Computed values

According to r²SCAN, a substitutional selenium dopant neighboring a substitutional germanium dopant in diamond cubic Si in Fd-3m (charge 0) (remark: such values missed their lab check; one k-point can split like atoms by about 0.3 eV; the frozen core may make Si's shifts 10 to 20% too large) has an initial-state Si 2p BE shift vs. the perfect crystal (avg. of 3 atoms, 3.0 Å from defect center) of 0.14 eV, a mean Si 2p BE shift vs. defect-free bulk in the initial-state approximation (2 atoms 3.2 Å from the defect centre, lower-valued of 2 groups at this distance) of 0.50 eV, a Si 2p BE(defective) − BE(pristine), initial state only, single atom, higher-valued of 2 kinds of site at 3.2 Å from the defect centre of 0.65 eV, an initial-state Si 2p BE shift vs. the perfect crystal (avg. of 4 atoms, 4.1 Å from defect center) of 0.12 eV, an initial-state Si 2p BE shift vs. the perfect crystal (avg. of 3 atoms, 4.8 Å from defect center) of 0.02 eV and an initial-state Si 2p BE shift vs. the perfect crystal (avg. of 3 atoms, 5.0 Å from defect center) of 0.08 eV. According to r²SCAN, platinum in an interstitial position in α-quartz SiO₂ (charge +2) (remark: such values missed their lab check; the frozen core may make Si's shifts 10 to 20% too large) has a Si 2p binding energy shift from the defect-free crystal in the initial-state approximation, for one atom 2.7 Å from the defect centre (lower value of 2 site types at this distance) of 2.68 eV, a Si 2p BE(defective) − BE(pristine), initial state only, single atom, higher-valued of 2 kinds of site at 2.7 Å from the defect centre of 2.84 eV, a Si 2p binding energy shift from the defect-free crystal in the initial-state approximation, for one atom 3.0 Å from the defect centre (lower value of 2 site types at this distance) of 1.99 eV, a Si 2p BE(defective) − BE(pristine), initial state only, single atom, higher-valued of 2 kinds of site at 3.0 Å from the defect centre of 2.15 eV, a ΔE_B(Si 2p) w.r.t. perfect bulk (initial-state approx., 1 atom, 3.3 Å from defect center) of 2.10 eV and a ΔE_B(Si 2p) w.r.t. perfect bulk (initial-state approx., 1 atom, 3.4 Å from defect center) of 1.62 eV.